DFT results

Task: estimate the DFT (PBEsol) result for a (110)-oriented B2 nickel monoaluminide surface (4.1 Å thick) (remark: doubtful: it includes the strain energy of another functional's geometry).
Answer: γ_surf 1.9 J/m²

Q: What does PET-OMat-S+D3(BJ) (machine-learned potential) give for trigonal Al3Tl3P3Sb2As (P31m)?
A: The E_f is 0.0 eV atom⁻¹.